1. tetragonal ThAsTe (space group P4/nmm, #129): r2SCAN+rVV10 bare Drude plasma energy 4.49 eV, lowest bare plasma energy over all polarisations 0.82 eV, lowest plasmon frequency 16.33 eV, percentage of solar radiation absorbed by an opaque slab 55 %, visible light transmittance of a 10 nm film 47 %, hyperbolic bandwidth 1.04 eV
2. tetragonal PuLiOSe (space group P4/nmm, #129): r²SCAN Pu–O nearest-neighbor distance 2.33 Å, Li–Se nearest-neighbor distance 2.54 Å
3. trigonal Li2PdO6H6 (space group P-3, #147): r²SCAN band gap Eg neglecting spin-orbit coupling (r2SCAN) 2.44 eV
4. rhombohedral Sn7Cu4S16 (space group R3m, #160): r2SCAN+SOC spin splitting of the valence band 0.00 meV, conduction-band spin splitting 0.00 meV
5. cubic ordered Hf0.75Zr0.25N (space group Pm-3m, #221): r²SCAN (remark: metallic, and in good metals electrons carry most of the heat) Wiedemann–Franz electronic thermal conductivity at 300 K 49 W m⁻¹ K⁻¹, Pugh's ratio B/G 1.69, vl 6.41 km/s, shear-wave speed cs 3.69 km/s, average speed of sound 4.09 km/s, θD 537 K, minimum lattice contribution to the thermal conductivity 1.5 W m⁻¹ K⁻¹
6. hexagonal Nb4PdSe8 (space group P6_3/mmc, #194): r²SCAN average volume per atom 21.0 A^3/atom
7. hexagonal SnAlZr6 (space group P-6m2, #187): r²SCAN average volume per atom 21.7 A^3/atom
8. orthorhombic CrGaS3 (space group Pnma, #62): r²SCAN ⟨V_Bader⟩(Ga) 12.4 Å³, ⟨V_Bader⟩(Cr) 9.8 Å³, ⟨V_Bader⟩(S) 26.8 Å³
9. orthorhombic Pd3Rb2S4 (space group Fmmm, #69): r²SCAN mh* along c 2.1 m_0, hole mass along the a-axis 3.2 m_0, hole effective mass along [010] 4.2 m_0
10. BiIn2WO8 (space group Cmmm): r²SCAN average net Bader charge per Bi atom 2.29 e, average net Bader charge per In atom 2.04 e, average net Bader charge per W atom 3.14 e, average net Bader charge per O atom -1.19 e
11. triclinic PuIn2CuO8 (space group P-1, #2): r2SCAN+U magnetization M 0.00 μ_B/atom
12. monoclinic CuIrLa4 (space group P2_1/m, #11): r²SCAN bare Drude plasma energy 2.81 eV, lowest bare plasma energy over all polarisations 2.37 eV, lowest plasmon frequency 11.10 eV, localised surface plasmon Q factor (−ε1/ε2) for 633 nm light 0.65, percentage of solar radiation absorbed by an opaque slab 37 %, visible light transmittance of a 10 nm film 33 %
13. orthorhombic Ga4Ir2ZrSc (space group Amm2, #38): r²SCAN (remark: metallic, and in good metals electrons carry most of the heat) Pugh's ratio B/G 2.90, vl 4.60 km/s, shear-wave speed cs 2.24 km/s, average speed of sound 2.51 km/s, θD 293 K, minimum lattice contribution to the thermal conductivity 0.77 W m⁻¹ K⁻¹
14. cubic CoV6As (space group Pm-3, #200): r²SCAN small-sphere absorption in water over the 400–700 nm range 11 μm²/μm³, small-sphere absorption in water over the 700–1350 nm range 2.6 μm²/μm³
15. monoclinic Sn2Al4Ac3 (space group C2/m, #12): r²SCAN average net Bader charge per Ac atom 1.50 e, average net Bader charge per Al atom -0.10 e, average net Bader charge per Sn atom -2.05 e
16. Ce4O4Br3Cl (space group Amm2): r2SCAN+rVV10 shifted to the HSE06 gap threshold energy for direct absorption of 1 per micrometer 3.63 eV, calculated absorption onset relative to the band gap 0.40 eV, threshold energy for direct absorption of 10 per micrometer 7.04 eV, direct absorption coefficient at 589 nm 0.00 per μm, maximum theoretical PV efficiency for a 0.5-micrometer-thick absorber (direct absorption only) 1.1 %
17. orthorhombic Eu2Si (space group Pnma, #62): r²SCAN absorptive part of the interband relative permittivity at 3 eV 11, absorptive part of the interband relative permittivity at 5 eV 6.2
18. Ti3TaCo2 (space group P4/mmm): r²SCAN bulk resistivity times mean free path along the axis where the product is largest 22.9 ×10⁻¹⁶ Ω m², spin polarisation of the current 2 %
19. rhombohedral Zr4ScS8 (space group R-3m, #166): r²SCAN absorptive part of the interband relative permittivity at 3 eV 6.1, absorptive part of the interband relative permittivity at 5 eV 6.4
20. CdMnInCl5 (space group C2/c): r2SCAN+U+rVV10 conduction-band density-of-states effective mass 3.3 m_0, effective density of states in the conduction band at 300 K 1.5e+20 cm^-3, gap to the next-higher conduction band in the same spin channel 0.08 eV, hole eff. mass 2.8 m_0, valence band DOS mass 3.3 m_0, effective density of states in the valence band at 300 K 1.5e+20 cm^-3
21. triclinic C14H14N2O (space group P-1, #2): r2SCAN+rVV10 EFG Vzz (O) -13.4 ×10²¹ V/m², oxygen electric field gradient (EFG) asymmetry parameter 0.40, modulus of the oxygen nuclear quadrupole coupling e²Qq/h 8.32 MHz, highest O NQR frequency 2.42 MHz
22. Sr6PuO8 (space group Fm-3m): r2SCAN+U net magnetization 0.17 T
23. Sr2Pd3Ga4Sn (space group P-4m2): r²SCAN average volume per atom 20.9 A^3/atom
24. trigonal MoW2Te4S2 (space group P3m1, #156): r2SCAN+rVV10 average volume per atom 23.5 A^3/atom
25. monoclinic Cr2PbBaO8 (space group C2/m, #12): r²SCAN 3d orbital population per Cr atom (occupied states) 3.9, mean energy of the filled chromium 3d states measured from the valence band edge -3.84 eV, 2p orbital population per O atom (occupied states) 4.7, mean energy of the filled oxygen 2p states measured from the valence band edge -2.32 eV
26. orthorhombic Zr4BN2 (space group Cmcm, #63): r²SCAN average interband contribution to Im(ε) in the 800–2500 nm range 33
27. Pt (space group R-3m): HSE calculated energy gap 0.00 eV [experiment: Pt (phase not stated): band gap 0 eV (a metal, no gap)]
28. trigonal UPaMgO6 (space group P-31c, #163): r²SCAN average net Bader charge per Mg atom 1.76 e, average net Bader charge per Pa atom 3.04 e, average net Bader charge per U atom 2.80 e, average net Bader charge per O atom -1.27 e
29. BaMgGa2 (space group P21/m): r²SCAN g(EF) 0.38 per eV per atom
30. rhombohedral strontium nitride fluoride (space group R3m, #160): r²SCAN energy above hull (E_hull) 60 meV atom⁻¹, cohesive energy per atom 4.33 eV/atom, density ρ 4.54 g/cm³
31. tetragonal In6Ni4Sr (space group I-42m, #121): r²SCAN g(EF) 0.49 per eV per atom
32. BaSr4Zn (space group P4/mmm): r²SCAN ε′(633 nm) -8.4, Im(ε) at 633 nm 8.4